Calculated properties

elementary step CCHC(C)CHCHCC* + * → CCHCCHCHCC* + C* on Ru(0001) by r2SCAN+rVV10//rev-vdW-DF2 (remark: the same calculation in rev-vdW-DF2 missed its lab check) => activation barrier from the adsorbed reactant 1.32 eV
gas-phase reaction Si(CF3)(OMe)3 → Si(OMe)3 + CF3 by PBE0-D3(BJ) => Si-C distance to the leaving ligand in the reactant 1.930 Å, total Wiberg-Mayer bond order to the leaving ligand 0.69, relaxed force constant of the bond that breaks 256 N/m, Bader charge on the leaving ligand in the reactant -0.78 e, electronic dissociation energy to unrelaxed fragments 404 kJ/mol
4H-CSi, Y-for-Si substitution (Y_Si), 4H polytype, charge 0, spin 1/2, on the quasi-cubic site of Si, about Cs symmetry, nucleus: C with 3 Si at 1.81 to 1.83 Å and 1 Y at 2.20 Å, 3.77 Å from the atom with the most spin, mean of 2 alike by r2SCAN on HSE06 geometries => net spin on the atom (in its Voronoi cell) 0.048 electrons
amorphous 2:2:1 indium-gallium-zinc oxide, O atom (neighbours Ga at 1.84 Å (which has 4 O), In at 2.17 Å (6 O), In at 2.22 Å (6 O)), defect-free, quenched sample 3 by r2SCAN ΔSCF (remark: not checked against measurements; a learned potential made the glass) => core-level O 1s binding-energy shift (relative to its element's mean in the defect-free film) -0.18 eV